Computed values

Q: What does r²SCAN+rVV10//rev-vdW-DF2 give for CHCHCHCH* dissociation into CHCHCH* and CH* on the Al-terminated θ-CuAl₂(001) surface (remark: the same calculation in rev-vdW-DF2 missed its lab check)?
A: The activation barrier from the adsorbed reactant is 0.94 eV.

Task: estimate the DFT-HSE06 result for a threefold-coordinated Si atom with one dangling bond and three Si neighbours, near the interface between SiO₂ and Si(001) (model no. 3) (Si side of interface 2, d = 0.9 Å) (remark: one site in one model; this method failed its lab check).
Answer: vertical level above valence band of Si (charge 0 to -1) 1.16 eV, relaxation energy after the vertical transition (charge 0 to -1) 0.22 eV, vertical level above valence band of Si (charge -1 to 0) 0.62 eV, relaxation energy after the vertical transition (charge -1 to 0) 0.32 eV and mass-weighted displacement ΔQ between the charge states (0/-1) 2.3 amu^½ Å

Task: estimate the DFT-r2SCAN result for a Zn atom (bonded to 4 O; 3.60 Å from the defect) at an O vacancy (charge 0; the missing O was bonded to 1 In and 2 Ga; nearest metals Ga at 1.6 Å, Ga at 1.8 Å, In at 2.3 Å, Zn at 2.9 Å and Zn at 3.0 Å) in amorphous InGaZnO₄ (remark: not checked against measurements; a learned potential made the glass; with the core hole its sign may differ).
Answer: initial-state Zn 1s binding-energy shift (relative to its element's mean in the defect-free film) 0.04 eV and initial-state Zn 1s binding-energy shift (relative to the same atom without the defect) -0.04 eV

Q: What does harmonic transition-state theory on r²SCAN+rVV10//rev-vdW-DF2 give for the reaction AlH2(EtCp)* → AlH(EtCp)* + H* on Al-terminated RuAl(100) (remark: the same calculation in rev-vdW-DF2 missed its lab check on barriers)?
A: The log10 of the forward rate constant in s⁻¹ (200 °C) is 0.1, the log10 of the forward rate constant in s⁻¹ (300 °C) is 2.4, the log10 of the forward rate constant in s⁻¹ (400 °C) is 4.1, the log10 of the backward rate constant in s⁻¹ (300 °C, per site at unit coverages) is 9.8 and the log10 of the reaction probability per collision from the gas (300 °C) is 0.0.

Q: What does HSE06 ΔSCF give for an N atom (bonded to 3 Si at 1.80 to 1.88 Å; 1.0 Å into the amorphous Si3N4 from the interface) in a stack of Si3N4 on Si(111) (remark: atoms' shifts narrowly missed their lab check; one small model of the interface)?
A: The core-level N 1s binding-energy shift (relative to the mean line inside the amorphous Si3N4) is 0.03 eV.

Task: estimate the LC-ωPBE-D3(BJ)/SMD//B3LYP-D4 result for the aqueous cleavage of the Si-O bond of SiF2-O in the ring SiF2O(SiH2O)3 (a cluster model of SiO2) by acid hydrolysis with H3O⁺ (1 M etchant, 3 more waters treated explicitly, associative channel) (remark: this method missed its lab check; probably too high, as the hydronium must stay beside the bond).
Answer: Gibbs energy barrier at 25 °C (largest rise from the reactants or any minimum reached first) 79.5 kJ/mol and log10 of the Eyring rate per bond in s⁻¹ (25 °C, 1 mol/L of etchant) -1.1

Q: What does rev-vdW-DF2 give for the reaction RuH2(PF3)4(g) + 4 O3(g) → Ru(s) + 4 POF3(g) + H2(g) + 4 O2(g) (remark: this method missed its lab check, putting depositions too far uphill)?
A: The electronic reaction energy is -14.20 eV, the reaction free energy with each gas at 1 bar (200 °C) is -16.72 eV, the reaction free energy with each gas at 1 bar (300 °C) is -17.24 eV and the reaction free energy with each gas at 1 bar (400 °C) is -17.74 eV.

Q: What does DFT-r2SCAN give for missing O atom with H added, near the boundary of amorphous Al₂O₃ on amorphous InGaZnO₄ (d_int = 1.4 Å (in a-Al₂O₃, from interface #2)) (remark: one site in one model; a nearby site is lower; a lower state of another sort isn't counted; a lower structure may be missing; the passivant doesn't stay bonded at the defect; includes a wider rearrangement of the stack; its depth differs with its charge; not checked against measurements)?
A: The binding energy (positive if bound) relative to a free H atom (Fermi level at the VBM of amorphous InGaZnO4) is 4.21 eV, the binding energy (positive if bound) relative to a free H atom (Fermi level at mid-gap of amorphous InGaZnO4) is 3.45 eV and the binding energy (positive if bound) relative to a free H atom (Fermi level at the CBM of amorphous InGaZnO4) is 2.70 eV.

Task: estimate the r²SCAN+rVV10 result for Co(CO)3(NO) adsorbed on bare TiN(100) (coverage 0.86 per nm², intact) (remark: this method missed its lab check; partly dissociated, with a bond stretched by over 18%).
Answer: adsorption energy (negative if bound) -2.66 eV

Task: estimate the ωB97M-V//ωB97X-D3(BJ) result for dissociative electron capture by gaseous H₂S to give SH⁻ and atomic hydrogen (remark: not checked against measurements).
Answer: thermochemical threshold energy at 0 K 1.59 eV

Q: What does rev-vdW-DF2 give for SiH3OC(CH3)(CHC(CH3)(O)) adsorbed on Mo(110) (remark: a lower, chelated state may have been missed; some starts fell apart, so it may be short-lived)?
A: The O-Si bond length within the adsorbate is 1.69 Å and the longest Si-H bond length within the adsorbate is 1.76 Å.

Task: estimate the r²SCAN+rVV10 result for a free-standing (110) film of 8 cation layers cut from monoclinic (P21/c) HfO2 (with 1 × (O replaced by 2 Cl) on each face per 38 Å² cell) (remark: not checked against measurements).
Answer: mean cation Bader charge in cation layer 1 (counted from the surface, mean of both faces) 2.58 e, mean cation Bader charge in cation layer 2 (counted from the surface, mean of both faces) 2.64 e, mean cation Bader charge in cation layer 3 (counted from the surface, mean of both faces) 2.65 e and mean cation Bader charge in cation layer 4 (counted from the surface, mean of both faces) 2.65 e

Task: estimate the r²SCAN+rVV10 result for substitutional Al on the Zn site at the 180° domain wall lying in the (10-10) plane of wurtzite ZnO (inversion boundary IDB* with zigzag structure, defect with q = +1, periodic wall area 101 Å² per defect).
Answer: shortest bond of Al (at its best place at the wall) 1.78 Å, Bader charge of Al (at its best place at the wall) 2.56 e, shortest bond of Al (in its preferred domain) 1.79 Å and Bader charge of Al (in its preferred domain) 2.56 e

Task: estimate the r²SCAN+rVV10 result for the etch step (*Si)Ge(OH)3 + HCl(g) → *SiH + GeCl(OH)3(g) (HCl breaking the last Ge-Si back bond) on hydrogen-terminated silicon (111) with one Si-H bond per top-layer atom (simulation cell of 1.15 nm²) (remark: its k-points omit Γ, so the gap may be too wide).
Answer: lowest unoccupied level of the slab (after the step, with any gaseous product gone, relative to vacuum) -3.62 eV

Q: What does unimolecular rate theory on ωB97M-V//PBE0-D3(BJ) give for gaseous HfCl4 (10 Pa in 100 Pa N₂) (remark: this method missed its lab check on main-group rates)?
A: The log10 of an upper bound on the total one-step unimolecular decomposition rate in s⁻¹ (100 °C) is -53.1, the log10 of an upper bound on the total one-step unimolecular decomposition rate in s⁻¹ (200 °C) is -38.3, the log10 of an upper bound on the total one-step unimolecular decomposition rate in s⁻¹ (300 °C) is -28.7 and the log10 of an upper bound on the total one-step unimolecular decomposition rate in s⁻¹ (400 °C) is -22.1.

Task: estimate the scalar-relativistic r²SCAN result for the Se–W pair (neutral atoms, isolated) (lowest electronic state found, interaction energy divided by the bare nuclear Coulomb repulsion) (remark: not checked against measurements; lacks spin-orbit coupling, which matters here).
Answer: screening function (1.6 Å apart) 0.000414, screening function (1.8 Å apart) 1.51e-05, screening function (2 Å apart) -0.000164 and screening function (2.2 Å apart) -0.000242

Q: What does PBE0-D3(BJ)//ωB97X-D3(BJ) give for the gas-phase ion-pair formation e⁻ + TaO(OMe) → Ta(OMe)⁺ + O⁻ + e⁻ (remark: not checked against measurements; a ground state's spin is unsure)?
A: The thermochemical threshold energy at 0 K is 13.05 eV.

Task: estimate the PBE0-D3(BJ)/SMD//B3LYP-D4 with 12 explicit outer waters result for the reaction of [Ti(OH)₄(H₂O)₂] with C₁₀H₁₆N₂O₈ in water to give [Ti(C₁₀H₁₂N₂O₈)(H₂O)] and 5 H₂O (ligand, in any protonation state: ethylenediaminetetraacetate) (remark: not checked against measurements, and ωB97M-V/SMD's mean absolute error on binding constants is 1.8 log units).
Answer: log10 of the equilibrium constant at 25 °C 22.6

Task: estimate the detailed balance with unit sticking on r²SCAN+rVV10//rev-vdW-DF2 result for SiH₂Br₂/t-WSi₂(112) (Si-terminated) (remark: the same calculation in rev-vdW-DF2 missed its lab check on binding energies).
Answer: log10 of the desorption rate constant in s⁻¹ (200 °C) 11.8, log10 of the desorption rate constant in s⁻¹ (300 °C) 12.5 and log10 of the desorption rate constant in s⁻¹ (400 °C) 12.9

Q: What does CCSD(T)//ωB97X-D3(BJ) give for the I⁻ + GaH₂⁺ ion-pair channel of gas-phase GaH₂I under electron impact (remark: not checked against measurements)?
A: The thermochemical threshold energy at 0 K is 7.31 eV.

Q: What does DFT-r2SCAN give for a Ga atom (bonded to 5 O; 2.24 Å from the defect) at an O vacancy (charge +2; the missing O was bonded to 2 In and 2 Ga; nearest metals In at 2.2 Å, Ga at 2.2 Å, Ga at 2.3 Å, In at 2.4 Å and In at 3.0 Å) in amorphous In-Ga-Zn oxide (In:Ga:Zn = 3:2:1) (remark: not checked against measurements; a learned potential made the glass; includes a lasting rearrangement of the glass; without the cell's charged background, about 0.2 eV higher per unit of positive charge; with the core hole its sign may differ)?
A: The initial-state Ga 1s binding-energy shift (relative to its element's mean in the defect-free film) is 0.40 eV and the initial-state Ga 1s binding-energy shift (relative to the same atom without the defect) is -0.05 eV.

Q: What does RPBE//r²SCAN+rVV10 give for the reaction HF(g) → F(surface) + 1/2 H2(g) on InP(110) surface carrying 16.3 adsorbed fluorine atoms per nm², with no adsorbates beforehand (surface area of 1.47 nm² per cell) (remark: r2SCAN+rVV10 missed its lab check on metals; a rebuilt layer, which a real surface needn't reach)?
A: The mean reaction energy (from zero up to this coverage) is -0.34 eV.

Q: What does rev-vdW-DF2 give for SiCl₂_ad → SiCl_ad + Cl_ad on the (010) facet of ScSi terminated by both Sc and Si (axis lengths c < a < b) (remark: not checked against measurements; the program warned about an electronic state; a bond is so stretched that an adsorbate may be little more than its pieces)?
A: The reaction energy (each species adsorbed separately) is -1.14 eV.

Q: What does DFT-r2SCAN give for in-plane diffusion of the Ni self-interstitial at the Σ5 (210)[001] symmetric tilt GB of CsCl-type NiAl (remark: not checked against measurements)?
A: The migration barrier (along [001]) is 0.50 eV, the migration barrier (along [1-20]) is 1.21 eV, the migration barrier in the easiest direction minus the bulk's is 0.28 eV and the migration barrier in the easiest direction minus the bulk's, plus the segregation energy is -2.74 eV.